Computed values

Calculations on an extra antimony atom in phosphosilicate glass with a 1:8 P-to-Si ratio (mean over cells' lowest sites) with r²SCAN (remark: not checked against measurements; the glass is a bond-switching model) yield a (3+/2+) charge transition level above the VBM of 0.82 eV, a (2+/+) charge transition level above the VBM of 1.68 eV, a (+/0) charge transition level above the VBM of 2.94 eV and a (0/-) charge transition level above the VBM of 4.13 eV.